Simulation summary

Q: What does HSE06 on r²SCAN geometries give for an O atom (bonded to 1 In and 3 Zn at 1.92 to 2.23 Å) in non-crystalline InGaZnO4 formed by cooling at 270 kelvin per picosecond (defect-free, melt-quenched sample 4) (remark: such values missed their lab check; a learned potential made the glass)?
A: The ¹⁷O quadrupole coupling C_Q (eQV_zz/h) is -2.21 MHz.